Computed values

VIrGa (space group P-62m), (10-10) surface, 12.4 Å film
functional: r2SCAN+rVV10
calculated band gap: 0.00 eV

CoCu2Al4 (space group R-3m), neutral Cu vacancy, 28-atom cell
functional: r2SCAN+rVV10
density of states within about 0.4 eV of the Fermi level: 0.409 states/eV per atom
spin polarisation near the Fermi level: -23.55 %
net spin moment of the cell: 3.959 μB
largest spin moment on one atom: 1.131 μB

Zr$_5$Ti$_5$Ge$_6$ (space group Amm2), neutral Ge$_{Ti}$ (8-fold site), 32-atom simulation cell, with respect to the elemental phases
functional: r2SCAN
formation energy: 2.28 eV

Ag$_6$Zn$_6$Sn (space group C2/m), Mg$_{Zn}$ (site 1 of 2), 1 of 12 replaced
functional: vdW-DF3-opt1
remark: doubtful: it includes the strain energy of another functional's geometry
substitution energy: -0.17 eV

CaPdSi (space group P2$_1$/c), Co$_{Pd}$, 1 of 8 replaced
functional: PBEsol
substitution energy: 1.14 eV

YAu2In, (110) film, about 7 Å thick, with Hg for the outermost Au
functional: v2-sregTM
remark: doubtful
density of states within about 0.2 eV of the Fermi level: 0.723 states/eV per atom

In$_2$BNP$_2$ (space group P3m1), neutral In$_{P}$ (4-fold site), periodic cell with 24 atoms
functional: PBEsol
mean outward shift of the defect site's first shell of neighbours: 0.168 Å
largest shift of a host atom: 1.300 Å

Ti$_4$O$_5$ (space group I4/m), W$_{Ti}$, 1 of 16 replaced
functional: PBEsol
substitution energy: 4.56 eV

Al$_5$P$_2$As$_2$Sb (space group R3m)
functional: HSE06
calculated widest gap near the Fermi level: 0.933 eV
calculated gap between filled and empty levels: 0.933 eV

(110) Ru$_2$PtNiAl$_4$ surface (space group P4/mmm), d$_{slab}$ = 10.6 Å
functional: rev-vdW-DF2
work function: 5.07 eV

Al8 Mn4 Y1 (space group I4/mmm), Fe_Mn, 25% Fe doping
functional: LDA
density of states within about 0.4 eV of the Fermi level: 0.720 states/eV per atom
spin polarisation near the Fermi level: -12.87 %
net spin moment of the cell: 7.341 μB
largest spin moment on one atom: 2.053 μB

K2TiSnO6 (space group P4mm), Mn substituting for Ti, 1 in 4
functional: r2SCAN
remark: doubtful
density of states within about 0.4 eV of the Fermi level: 0.389 states/eV per atom
spin polarisation near the Fermi level: -68.99 %
net spin moment of the cell: 7 μB
largest spin moment on one atom: 0.707 μB

HfSHBr, In substituting for Hf in a sheet, 1 in 9
functional: r2SCAN
remark: doubtful
work function: 6.67 eV

CsKTi$_2$O$_{12}$I$_2$ (space group C2)
functional: LDA
mean electron effective mass: 0.76 m_e

V2O5 (space group C2/m), Cl substituting for O (3-fold site), 1 in 20
functional: r2SCAN
lattice constant a: 11.41 Å
lattice constant b: 3.639 Å
lattice constant c: 4.553 Å
mean distance from the doped site to its 3 nearest neighbours: 2.427 Å
change in volume per atom: 5.887 %

Cd$_3$Hg$_2$ZnTe$_6$ (space group P1), neutral V$_{Te}$ (site 1 of 6), 36-atom simulation cell, with respect to the elemental phases
functional: r2SCAN
remark: doubtful: it includes the strain energy of another functional's geometry
formation energy: 1.70 eV

(100) PtPd$_2$Ag$_6$ surface (space group C2/m), d$_{slab}$ = 16.9 Å
functional: PBEsol
work function: 4.48 eV

Ca$_3$LaNi$_8$ (space group R3m)
functional: SevenNet-0 (machine-learned potential)
elastic constant C44: 25.79 GPa
Poisson's ratio (Hill average): 0.359
longitudinal speed of sound in a polycrystal: 4.632 km/s
transverse speed of sound in a polycrystal: 2.170 km/s
elastic Debye temperature: 290.1 K

Hf$_2$TaSSe$_5$ (space group Cm)
functional: BEEF-vdW
density of states within about 0.2 eV of the Fermi level: 0.331 states/eV per atom

Mg$_2$BiAsO$_6$ (space group Cmcm), P$_{O}$ (3-fold site), dopant: P, 4.17%
functional: r2SCAN
calculated widest gap near the Fermi level: 1.654 eV
calculated gap between filled and empty levels: 1.204 eV

NiSiP2 (space group P3m1), Sn substituting for Si, 11.1% Sn
functional: vdW-DF3-opt1
density of states within about 0.4 eV of the Fermi level: 0.377 states/eV per atom

(110) CsBaIrH$_6$ surface (space group F$\bar{4}$3m), d$_{slab}$ = 5.8 Å
functional: WC
electron affinity: 1.19 eV

RhClI2 (space group C2/m), sheet, 1 layer
functional: PET-MAD-S 1.6+D3(BJ) (machine-learned potential)
cleavage energy: 0.27 J/m2

Sn$_2$SSe$_3$ (space group P2/m)
functional: r2SCAN+D3(BJ)
volume: 25.5 Å³/atom